Simulation summary

Hg₂MoO₃(SeO₃) [Pbcm] by r2SCAN meta-GGA => effective mass of electrons 1.00 m_0
NaPd₂S₃ [P3̄m1] by r2SCAN meta-GGA => effective mass of electrons 0.55 m_0
BaBi₂O₄ [R3̄m] by r2SCAN+rVV10 => effective mass of electrons 1.90 m_0
SrTeO₄ [I4₁/a] by r2SCAN meta-GGA => effective mass of electrons 0.51 m_0